Formula; System; Theory; Density of states within about 0.2 eV of the Fermi energy [states/eV per atom]; Mean carrier speed at the Fermi energy [10⁵ m/s]
AuCd-type PtMo; uniaxial strain ∥ [100]: -1%; WC; 0.742; 3.646